DFT results

Q: What does transition-state theory with Eckart tunneling on ωB97M-V//ωB97X-D3(BJ) give for the gas-phase addition Mo((CH3)3CN)2Cl2 + SiH2Cl2 → Mo(SiH2ClNC(CH3)3)((CH3)3CN)Cl3 (remark: not checked against measurements; part of the path wasn't followed, so the barrier may be higher; may be far slower at low pressure)?
A: The log10(k∞/cm³ molecule⁻¹ s⁻¹) at 100 °C is -25.9, the log10(k∞/cm³ molecule⁻¹ s⁻¹) at 200 °C is -23.9, the log10(k∞/cm³ molecule⁻¹ s⁻¹) at 300 °C is -22.6 and the log10(k∞/cm³ molecule⁻¹ s⁻¹) at 400 °C is -21.6.

Q: What does transition-state theory with Eckart tunneling on ωB97M-V//ωB97X-D3(BJ) give for the gas-phase abstraction Ta((CH3)3CN)(N(CH3)2)3 + CH3 → Ta((CH3)3CN)(CH3NCH2)(N(CH3)2)2 + CH4 (remark: not checked against measurements)?
A: The log10(k∞/cm³ molecule⁻¹ s⁻¹) at 100 °C is -17.3, the log10(k∞/cm³ molecule⁻¹ s⁻¹) at 200 °C is -16.5, the log10(k∞/cm³ molecule⁻¹ s⁻¹) at 300 °C is -15.9 and the log10(k∞/cm³ molecule⁻¹ s⁻¹) at 400 °C is -15.4.

Q: What does transition-state theory with Eckart tunneling on PBE0-D3(BJ)//ωB97X-D3(BJ) (ωB97X-V for some structures) give for the ligand redistribution WHCl₅(g) + BH₃(g) → WH₂Cl₄(g) + BH₂Cl(g) (remark: not checked against measurements; in ωB97M-V at 300 °C it's limited by collisions, so only an upper bound; overstated, as the saddle lies below the reactants; another path may be far faster)?
A: The log10(k∞/cm³ molecule⁻¹ s⁻¹) at 100 °C is -9.2, the log10(k∞/cm³ molecule⁻¹ s⁻¹) at 200 °C is -9.2, the log10(k∞/cm³ molecule⁻¹ s⁻¹) at 300 °C is -9.1 and the log10(k∞/cm³ molecule⁻¹ s⁻¹) at 400 °C is -9.1.

Q: What does transition-state theory with Eckart tunneling on ωB97M-V//ωB97X-D3(BJ) give for the protonolysis reaction AlCl₃(g) + HBr(g) → AlBrCl₂(g) + HCl(g) (remark: this method missed its lab check on rates; overstated, as the saddle lies below the reactants)?
A: The log10(k∞/cm³ molecule⁻¹ s⁻¹) at 100 °C is -12.3, the log10(k∞/cm³ molecule⁻¹ s⁻¹) at 200 °C is -12.4, the log10(k∞/cm³ molecule⁻¹ s⁻¹) at 300 °C is -12.5 and the log10(k∞/cm³ molecule⁻¹ s⁻¹) at 400 °C is -12.5.